crystal & space group & case & method & remark & result \\
\hline
TiGe & P213 & - & HSE06 & - & density of states within about 0.2 eV of the Fermi energy 0.654 states/eV per atom \\
In2Ga3AlNP5 & #8 & - & HSE06 & - & computed electronic band gap 0.52 eV \\
ScYPt2 & #123 & - & PET-MAD-S 1.6 (machine-learned potential) & - & V/N 19.4 Å^3/atom \\
CaBi2O6 & P-31m & +0.5% biaxial strain in the (0001) plane & BLYP+D3(BJ) & doubtful: it relaxed to a cell whose proportions differ from the given one's by over 8% & E_strain 0.447 meV atom⁻¹; mean in-plane stress σ_∥ (positive = tensile) 0.911 GPa \\